DFT results

Pt₂Si₃ (101̄0) [P6₃/mmc]/HfSe₃ (101) [P2₁/m] stack | r2SCAN+rVV10 | shortest distance across 2.28 Å | interface dipole -0.60 eV
Al (100) [Fm3̄m]/Mg₂PN₃ (100) [Cmc2₁] stack | r2SCAN+rVV10 | shortest distance across 1.94 Å | interface dipole 2.44 eV
NdS (100) [Fm3̄m]/Y₂SiO₅ (101̄) [C2/c] stack | r2SCAN+rVV10 | shortest distance across 2.40 Å | interface dipole 0.31 eV
VH₂ (110) [Fm3̄m]/Sr₂ZnN₂ (001) [I4/mmm] stack | r2SCAN+rVV10 | shortest distance across 1.86 Å | interface dipole 3.05 eV
WN (101̄0) [P6̄m2]/4H SiC (101̄0) stack | r2SCAN+rVV10 | shortest distance across 1.77 Å | interface dipole 0.11 eV
YPt₃ (100) [Pm3̄m]/SrBi₂Ta₂O₉ (100) [Cmc2₁] stack | r2SCAN+rVV10 | shortest distance across 2.27 Å | interface dipole -1.80 eV
P21/m Ta2Se3(10-1) on Immm RbO(001) | r2SCAN+rVV10 | shortest distance across 3.35 Å | interface dipole 3.30 eV
Fm-3m HoS(100) on I-42d CuBS2(110) | r2SCAN+rVV10 | shortest distance across 2.59 Å | interface dipole -2.06 eV